DFT results

reaction Rh(hfac)(CO)2(g) + 3 HCOOH(g) → Rh(s) + 10 CO(g) + 1/2 H2(g) + 6 HF(g), hfac: hexafluoroacetylacetonate; ωB97M(2) with measured sublimation enthalpies (remark: the same calculation in ωB97M-V missed its lab check); ΔH_298K for the reaction 3.11 eV